First-principles data

Formula	Case	Method	Remark	Mean bond length ⟨r⟩ of the stretching bonds [Å]
low-cristobalite SiO2(101) (single-silanol coverage: 4.9 nm⁻²)	band of the N-C stretch of CH2 bonded to C and N (mixed with the C-C stretch of CH3 bonded to C; the lower in wavenumber of 2 such; one mode per cell) at the reacting site after the step O-H* + Hf(NEtMe)4 → O-Hf(NEtMe)3* + HNEtMe, 1.6 nm² surface cell	rev-vdW-DF2	the product may have lower forms	1.485